According to PBEsol ΔSCF on r2SCAN+rVV10 geometries, a surface Ta atom (bonded to 10 Ta, and to B of the adsorbate; level with the adsorbate-free surface's top heavy atom; Ta-Ta 2.80 to 3.33 Å, Ta-adsorbate B 2.72 Å) beside reacted BCl3 (split into BCl (on Ta) and 2 × Cl (on Ta)) on adsorbate-free Ta(110) (surface coverage 0.81 nm⁻²) (remark: its lab check passed, but had no case like this; other products may be lower) has a Ta 4f7/2 BE (vs. EF, one-point calibration to experiment) of 22.00 eV and a Ta 4f7/2 CLS relative to the substrate component of 0.44 eV. According to r2SCAN+rVV10, B3-type ZnS with Ca at 25% cation-site occupancy (stress-free, Zn36Ca12S48 SQS supercell, one configuration) (remark: not checked against measurements) has a lattice constant a of 5.554 Å.